At the SevenNet-l3i5+D3(BJ) (machine-learned potential) level, a neutral O vacancy defect (VO) (next to 2 Cd and 2 Zn) in ordered Cd0.5Zn0.5O [Cmmm] (32-atom cell, from the pure elements) shows a defect formation enthalpy ΔHf of 2.8 eV. At the HSE06 level, a neutral F vacancy defect (VF) (site 3 of 4) in KHTeOF4 [P21] (32-atom cell, from the pure elements) shows a defect formation enthalpy ΔHf of 4.5 eV. At the HSE06 level, a neutral As vacancy (next to 3 Ni) in Sr2NiCuAs2 [P-6m2] (24-atom cell, from the pure elements) (remark: doubtful: it includes the strain energy of another functional's geometry) shows a defect formation enthalpy ΔHf of 3.7 eV. At the r2SCAN level, a neutral Cl vacancy defect (VCl) in MnN4H8Cl2 [C2/m] (45-atom cell, from the pure elements) shows a defect formation enthalpy ΔHf of 4.5 eV.